First-principles data

crystal, symmetry, method, unscreened plasma energy of free electrons [eV], least unscreened plasma energy over polarisations [eV], lowest plasmon [eV], plasmonic quality −ε1/ε2 at 633 nm, sunlight absorbed by an opaque piece [%], daylight through a 10 nm film [%]
ScAgIn, P-6m2, r2SCAN, 4.55, 3.69, 11.72, 0.41, 45, 34